Computed values

a-Si3N4 with an areal density of 4.3 per nm² for NH2 and 4.3 per nm² for NH, reaction N-H* + Ru(chd)(CO)3 → N-Ru(CO)3(chd·H)* (Ru(chd)(CO)3 = tricarbonyl(1,3-cyclohexadiene)ruthenium), 1.16 nm² surface unit cell | ωB97M-V//r2SCAN+rVV10 (remark: not checked against measurements; its edge-sharing tetrahedra may be unusually reactive; one patch of a glass that a learned potential made; the slab has a lower form) | ΔEr for forming the adsorbed products from the non-interacting reactants: 0.53 eV
Br-for-Se substitution in a freestanding monolayer of InSe | HSE (remark: a shallow level, mostly set by the cell's size; depends on the cell's size; such values missed their lab check) | transition level ε(1+/0) measured from the VBM: 1.87 eV | transition level ε(1+/0) measured down from the CBM: 0.40 eV | charge-state transition energy E(+1/0) on the absolute vacuum scale: -4.56 eV